delta-MoN (P63mc), Ru substituting for Mo (site 2 of 2), 1 in 16 / DFT-PBE / substitutional energy: 1.86 eV